adsorbate-free Cu(111) against model SiOCH (methylated a-SiO2, 2.8 Si-bound CH3 and 1.4 OH per square nanometre), initial uptake of bis(ethylcyclopentadienyl)ruthenium after the inhibitor butylphosphonic acid (100 Pa; a full layer wherever it stays), precursor at 10 Pa
functional: transition-state theory on optB88-vdW//r²SCAN+rVV10 (no better than guessing on published processes)
remark: r2SCAN+rVV10 missed its lab check on sticking probabilities; first steps on ideal surfaces, not a film's selectivity; one patch of a glass that a learned potential made; the slab may have a lower form; this approach missed its lab check on selectivity; uptake on Cu(111) is rough
log10[uptake rate on Cu(111) / uptake rate on SiOCH] at 150 °C: -19.2
log10[uptake rate on Cu(111) / uptake rate on SiOCH] at 250 °C: -15.7
log10[uptake rate on Cu(111) / uptake rate on SiOCH] at 350 °C: -13.1